HSE06 on r²SCAN geometries predicts that an O atom (bonded to 3 In and 1 Zn; 3.90 Å from the defect) at an O vacancy (charge +2; the missing O was bonded to 3 In; nearest metals In at 2.3 Å, In at 2.5 Å, In at 2.7 Å, Ga at 3.2 Å and Ga at 3.6 Å) in amorphous InGaZnO4 of low density (4.75 g/cm³) (remark: such values missed their lab check; a learned potential made the glass) has a quadrupole coupling C_Q of ¹⁷O of 2.85 MHz.